CHC(ads) on Ir(111), cell cross-section 1.03 nm^2 by rev-vdW-DF2 (remark: the surface itself rearranges; at best metastable in rev-vdW-DF2; lies above a mixture of thinner and denser layers in rev-vdW-DF2) → WF at 7.8 per nm² 4.28 eV, layer-averaged Bader charge of the adsorbates at a surface density of 7.8 nm⁻² -0.41 e
an adlayer of NH2 on Si-terminated C49-TiSi2(021) (axes a < c < b), 1.36 nm² cell by rev-vdW-DF2 → WF at 7.4 per nm² 3.23 eV, layer-averaged Bader charge of the adsorbates at a surface density of 7.4 nm⁻² -0.76 e
coherent epitaxial W film on Pd(110), 1 ML film by r2SCAN+rVV10 (remark: the slab's magnetism may be an artefact) → work function 4.40 eV, shortest bond from the contact layer to a substrate Pd atom 2.53 Å, Bader atomic charge averaged over the first layer 0.66 e, size of the outermost atomic layer's Hirshfeld spin moment, per atom 0.01 μB, top-layer d-band center, εd − EF -0.38 eV
bare Cu(100) following bromine adsorption, 3.9 × 10¹⁴ cm⁻² Br added, 1.01 nm^2 surface supercell by RPBE//r2SCAN+rVV10 (remark: r2SCAN+rVV10 missed its lab check on level shifts) → work function 4.54 eV, work-function difference, modified minus unmodified surface 0.20 eV
an adlayer of acac on Co/Si-terminated CoSi2(110), 1.62 nm² cell, acac: acetylacetonate by rev-vdW-DF2 (remark: the surface itself rearranges) → WF at 4.9 per nm² 3.58 eV, layer-averaged Bader charge of the adsorbates at a surface density of 4.9 nm⁻² -0.87 e
SiH(ads) on Mo(111), cell cross-section 1.2 nm^2 by rev-vdW-DF2 → WF at 10.0 per nm² 4.59 eV, layer-averaged Bader charge of the adsorbates at a surface density of 10.0 nm⁻² -0.26 e, WF at 10.8 per nm² 4.49 eV, layer-averaged Bader charge of the adsorbates at a surface density of 10.8 nm⁻² -0.23 e, WF at 11.6 per nm² 4.41 eV, layer-averaged Bader charge of the adsorbates at a surface density of 11.6 nm⁻² -0.20 e
bare Al(110) following fluorine adsorption, 17.8 × 10¹⁴ cm⁻² F added, 0.90 nm^2 surface supercell by r2SCAN+rVV10 (remark: a rebuilt layer, which a real surface needn't reach; this method missed its lab check on level shifts) → work function 3.91 eV, work-function difference, modified minus unmodified surface -0.27 eV
one vanadium atom on a free-standing graphene sheet with a double-vacancy defect, adsorption configuration, supercell of 70 atoms excluding the adatom by r2SCAN+rVV10 → work function on the side with the atom 4.10 eV
initially bare NiAl(110), after adsorbing 13.0 I per nm², 0.92 nm² cell by r2SCAN+rVV10 (remark: a rebuilt layer, which a real surface needn't reach; this method missed its lab check on level shifts) → work function 4.88 eV, work-function difference, modified minus unmodified surface 0.01 eV
OH on IrAl(110) with mixed Al/Ir termination, cell cross-section 1.02 nm^2 by rev-vdW-DF2 (remark: the surface itself rearranges) → WF at 11.7 per nm² 3.32 eV, layer-averaged Bader charge of the adsorbates at a surface density of 11.7 nm⁻² -0.79 e, WF at 13.7 per nm² 4.05 eV, layer-averaged Bader charge of the adsorbates at a surface density of 13.7 nm⁻² -0.80 e, WF at 15.6 per nm² 4.26 eV, layer-averaged Bader charge of the adsorbates at a surface density of 15.6 nm⁻² -0.80 e
Cs single atom on freestanding graphene with a one-hexagon pore whose 6 edge atoms are singly passivated by H, adsorption configuration, supercell of 72 atoms excluding the adatom by r2SCAN+rVV10 → work function on the side with the atom 2.20 eV
adlayer of Me-amd on Si-terminated MnP-type RhSi(011) (axes b < a < c), 1.58 nm² cell, Me-amd: N,N'-dimethylacetamidinate by rev-vdW-DF2 → WF at 0.6 per nm² 3.75 eV, layer-averaged Bader charge of the adsorbates at a surface density of 0.6 nm⁻² -0.84 e, WF at 1.3 per nm² 3.03 eV, layer-averaged Bader charge of the adsorbates at a surface density of 1.3 nm⁻² -0.88 e, WF at 1.9 per nm² 2.70 eV, layer-averaged Bader charge of the adsorbates at a surface density of 1.9 nm⁻² -0.83 e
pseudomorphic Pt on Zr(0001), 1 monolayer by r2SCAN+rVV10 (remark: the slab's magnetism may be an artefact) → work function 4.41 eV, shortest bond from the contact layer to a substrate Zr atom 2.65 Å, size of the outermost atomic layer's Hirshfeld spin moment, per atom 0.00 μB, top-layer d-band center, εd − EF -2.51 eV
SiH3(ads) on Ru(10-11), cell cross-section 0.93 nm^2 by rev-vdW-DF2 (remark: at best metastable in rev-vdW-DF2) → WF at 4.3 per nm² 4.45 eV, layer-averaged Bader charge of the adsorbates at a surface density of 4.3 nm⁻² 0.14 e, WF at 5.4 per nm² 4.52 eV, layer-averaged Bader charge of the adsorbates at a surface density of 5.4 nm⁻² 0.15 e, WF at 6.5 per nm² 4.94 eV, layer-averaged Bader charge of the adsorbates at a surface density of 6.5 nm⁻² 0.14 e
bare Pt(110) following chlorine adsorption, 2.3 × 10¹⁴ cm⁻² Cl added, 0.87 nm^2 surface supercell by r2SCAN+rVV10 (remark: its electronic state is in doubt; r2SCAN+rVV10's magnetism here may be an artefact; this method missed its lab check on level shifts) → work function 5.61 eV, work-function difference, modified minus unmodified surface 0.27 eV
CuAl2 in I4/mcm, free-standing 0.49 nm diameter [110] nanowire, 11 atoms per repeat, as Al7Cu4 by PBEsol on rescaled r2SCAN geometries (remark: this method missed its lab check on elements' work functions; partly reconstructed from the ideal cut) → work function 4.14 eV